DFT results

CuNiMgSc (F$\bar{4}$3m) by DFT-r2SCAN → Sc 3d contribution to N(E$_F$) in states per eV per Sc atom 0.97, Ni 3d contribution to N(E$_F$) in states per eV per Ni atom 0.49, Cu 3d contribution to N(E$_F$) in states per eV per Cu atom 0.094
V$_3$IrTe$_8$ (C2/m) by r2SCAN+rVV10 → Ir 5d contribution to N(E$_F$) in states per eV per Ir atom 0.18, V 3d contribution to N(E$_F$) in states per eV per V atom 0.66, Te 5s contribution to N(E$_F$) in states per eV per Te atom 0.006, Te 5p contribution to N(E$_F$) in states per eV per Te atom 0.26
ThCr2Si2-type PrCo2Si2 (I4/mmm) by DFT-r2SCAN → avg. Bader vol. (Pr) 18.6 Å3, avg. Bader vol. (Co) 14.0 Å3, avg. Bader vol. (Si) 16.0 Å3
SrRb$_2$F$_4$ (Pbca) by DFT-r2SCAN → ⟨q$_{Bader}$⟩(Rb) 0.90 e, ⟨q$_{Bader}$⟩(Sr) 1.69 e, ⟨q$_{Bader}$⟩(F) -0.87 e
Fe$_3$MnV$_4$ (P4/mmm) by DFT-r2SCAN → wavelength of the dip in R(λ) 570 nm, reflectance at the dip minimum 47 %
Tm3Rh4Ge13 (Pm-3n) by DFT-r2SCAN → DOS at E$_F$ 0.27 per eV per atom
CeTlSe$_2$ (R$\bar{3}$m) by r2SCAN+rVV10 → principal EFG component V$_{zz}$ at the Tl site -4.62 ×10²¹ V/m², EFG asymmetry parameter η at the Tl site 0.00, principal EFG component V$_{zz}$ at the Se site 2.64 ×10²¹ V/m², EFG asymmetry parameter η at the Se site 0.01
C26H32N8O6S2 (P-1) by r2SCAN+SOC → band gap E$_g$ including spin-orbit coupling (r2SCAN) 2.82 eV